First-principles data

r2SCAN+rVV10 with HSE06 band edges gives R-3c IrF3(01-12) on P4/mbm RbAlF4(001) a VBO (film relative to the substrate) of -0.24 eV and a CBO (film relative to the substrate) of -6.67 eV.
r2SCAN+rVV10 with HSE06 band edges predicts that I-42d CuAlSe2(110) on F-43m ZnSe(110) has a VBO (film relative to the substrate) of 0.37 eV and a CBO (film relative to the substrate) of 0.33 eV.
r2SCAN+rVV10 with HSE06 band edges predicts that C2/c Nb2O5(111) on I41/a CaZnF4(112) has a VBO (film relative to the substrate) of 2.17 eV and a CBO (film relative to the substrate) of -1.55 eV.
r2SCAN+rVV10 with dielectric-dependent hybrid r2SCAN band edges predicts that a film of cubic Ge (110) on B3 BeTe (110) has a VBO (film relative to the substrate) of 1.19 eV.
r2SCAN+rVV10 with HSE06 band edges predicts that F-43m BAs(110) on P-3m1 ZrSe2(0001) has a VBO (film relative to the substrate) of 0.46 eV and a CBO (film relative to the substrate) of 1.37 eV.
r2SCAN+rVV10 with HSE06 band edges gives a film of tetragonal SnO<sub>2</sub> (100) on hexagonal AlN (10-10) a VBO (film relative to the substrate) of -0.58 eV and a CBO (film relative to the substrate) of -3.37 eV.
r2SCAN+rVV10 with HSE06 band edges predicts that a film of orthorhombic SrN<sub>6</sub> (011) on cubic RbF (100) has a VBO (film relative to the substrate) of 1.04 eV and a CBO (film relative to the substrate) of -1.79 eV.
r2SCAN+rVV10 with HSE06 band edges predicts that a film of InSe (0001) (P6<sub>3</sub>/mmc) on tetragonal CuAlSe<sub>2</sub> (110) has a VBO (film relative to the substrate) of 0.43 eV and a CBO (film relative to the substrate) of -0.75 eV.